Simulation summary

Formula & Functional & E_rel (start = 0) [eV] \\
\hline
Si: silicon with 3 As added and 2 Si removed, in charge state +2, structure e81804 & PBEsol & -0.38 \\
HfO2: polar orthorhombic HfO2 with 2 La and 2 H added, and 2 Hf and 1 O removed, in charge state −2, structure d4f65c & DFT (r2SCAN) & -5.27 \\
SiC: 4H-SiC with 2 N and 1 O added, and 1 C and 1 Si removed, in charge state −1, structure d5db00 & PBEsol & -3.81 \\